First-principles data

compound; symmetry; functional; remark; E_form [eV atom⁻¹]
Li2CdGeSe2Te2; Fmm2; OFR2; doubtful: it includes the strain energy of another functional's geometry; -0.64
C2H5N3O3; Cc; OFR2; doubtful: it includes the strain energy of another functional's geometry; -0.41